Within HSE06, WSn3S2Se6 (space group P3m1) is found to have a theoretical band-gap energy of 0.0 eV.
Ti8C2N3 (space group C2/m) (at 3 GPa) was studied in r2SCAN, where its a-axis lattice constant equals 10.45 Å, its cell length b equals 6.020 Å, its lattice parameter c equals 5.150 Å, its ρ equals 4.898 g/cm3, its mean NN distance equals 2.080 Å and its minimum distance from C to its nearest neighbors equals 2.090 Å.
Within r2SCAN, BaCaRh4In2 intermetallic (space group P2/m) (under biaxial strain of +1.2% in the (001) plane) is found to have an a-axis lattice constant of 6.019 Å, a cell length b of 4.673 Å, a lattice parameter c of 7.385 Å, a ρ of 6.870 g/cm3, a mean NN distance of 2.714 Å and a minimum distance from In to its nearest neighbors of 2.676 Å.
BaSnBi2 intermetallic (space group Cmcm) (under biaxial strain of +3% in the (100) plane) was studied in r2SCAN, where its average volume per atom equals 36 Å³/atom.
GeSnPAs (space group I2_12_12_1) was studied in HSE06 (remark: doubtful: it includes the strain energy of another functional's geometry), where its formation energy equals 0.2 eV atom⁻¹.
Pb2TiTaO6 (lead titanium tantalum oxide) (space group P4/mmm) was studied in TPSS, where its magnetic moment equals 0.1 μB per atom.
Within PET-OMat-S (machine-learned potential), Mg2HgS2Te (space group I-4m2) is found to have a bulk elastic modulus of 46 GPa.
La2Pt4GaAl3 (space group P-4m2) was studied in PBEsol, where its lowest Γ-point phonon frequency excluding acoustic modes (imaginary reported as negative) equals 54.88 1/cm.
Ir2Se3 (space group R-3m) was studied in r²SCAN+rVV10, where its density of states N(E) averaged over approximately E_F ± 0.2 eV equals 0.724 states/eV per atom.
BaYCrNiO5 (space group P4mm) was studied in PET-OMat-S (machine-learned potential) (remark: without LO-TO splitting), where its top zone-centre optical mode equals 629 1/cm.
Within PBEsol, Hg2ZnTe3 (mercury zinc telluride) (space group I4/mmm) is found to have a density of states N(E) averaged over approximately E_F ± 0.2 eV of 0.482 states/eV per atom, a Hill shear modulus of 23.17 GPa, a modulus of elasticity (Hill average) of 61.58 GPa, an elastic stiffness c11 of 93.13 GPa, an elastic stiffness c12 of 54.96 GPa and an elastic stiffness c13 of 35.37 GPa.
Cd5ZnSe5Te (space group Pmm2) was studied in r2SCAN, where its average volume per atom equals 29 Å³/atom.